CaMgGa3 (I-4m2) (on the lattice of CaZnGa3) was studied in DFT (LDA), where its DOS within ~0.2 eV of E<sub>F</sub> equals 0.217 states/eV per atom.